Simulation summary

monoclinic CaCo2O4 [P2/m] / DFT (r2SCAN) / heat of formation -1.87 eV per atom
hexagonal Cu3Al [P63/mmc] / DFT (PBEsol) / line resistivity at 8 nm linewidth and 300 K (square cross-section) 11.6 micro-ohm cm
orthorhombic Zr2Pt3AgSb3 [Imm2] / r2SCAN+rVV10 / m*_DOS,e 0.67 m_e / lightest principal electron mass 0.57 m_e / maximum directional electron effective mass 1.45 m_e / energy of the next band above the CBM at the same k-point, relative to the CBM 0.53 eV / DOS effective mass m_d* for holes 0.60 m_e / effective hole mass m_h* along the direction of smallest mass 0.15 m_e
orthorhombic CaSn [Cmcm] / phonons alone in r2SCAN, at 300 K / mean free path of conduction electrons at room temperature with the r2SCAN meta-GGA 9.6 nm
rhombohedral Hf2CN [R-3m] / DFT (r2SCAN) / electrical resistivity due to phonon scattering at room temperature in the direction of highest conductivity, calculated with r²SCAN 10.61 micro-ohm cm / ρ_max/ρ_min over crystal directions in r2SCAN 1.1 / r2SCAN electron-phonon resistivity at 77 K in the Ziman approximation 1.08 micro-ohm cm / r2SCAN relative temperature coefficient of the electron-phonon resistivity, d(ln ρ)/dT, at room temperature 0.46 % per K / Drude momentum relaxation time at room temperature calculated with r²SCAN 9.3 fs / Drude plasma frequency calculated with r2SCAN 6.95 eV
cubic GaSn7 [P-43m] / DFT (PBEsol) / fully quasi-harmonic average linear thermal expansivity at room temperature using the PBEsol functional 6.0 ×10⁻⁶ K⁻¹ / PBEsol percentage of the other modes' thermal expansion cancelled at room temperature by phonons that stiffen on expansion 41 %
NbOBrCl [C2] / r2SCAN+rVV10 / ρ 4.35 g/cm³ / decomposition energy ΔE_d (compound minus competing phases) -2 meV/atom / cohesive energy E_c 5.06 eV per atom
rhombohedral La4Ac [R-3m] / r2SCAN+rVV10 / mean atomic volume 37.6 A^3/atom
BaHgSbP [P4/nmm] / r2SCAN+rVV10 / net spin moment 0.00 μB per atom
monoclinic K2PbH2S3 [Cm] / r2SCAN+rVV10 / ρ 3.43 g/cm³ / decomposition energy ΔE_d (compound minus competing phases) 64 meV/atom / cohesive energy E_c 3.15 eV per atom
anti-K2NiF4-type K4OBr2 / vdW-DF-cx / net spin moment 0.00 μB per atom
orthorhombic germanium telluride [Cmc21] / hybrid DFT (HSE06) / calculated bandgap 0.86 eV [measured: GeTe (amorphous): optical gap = 0.5 eV (300 K, photon energy where absorption coefficient is 100 cm-1, optical absorption)]
Sc5Al3O12 [Ia-3d] / hybrid DFT (HSE06) / calculated bandgap 5.56 eV
CoO(OH) [R3m] / DFT (r2SCAN) / heat of formation -1.25 eV per atom
orthorhombic SrReCdH7 [Imm2] / DFT (r2SCAN) / ρ 5.83 g/cm³ / decomposition energy ΔE_d (compound minus competing phases) 99 meV/atom / cohesive energy E_c 2.89 eV per atom
K2Mg2Be3F12 [P213] / DFT (r2SCAN) / ρ 2.65 g/cm³ / decomposition energy ΔE_d (compound minus competing phases) 1 meV/atom / cohesive energy E_c 4.98 eV per atom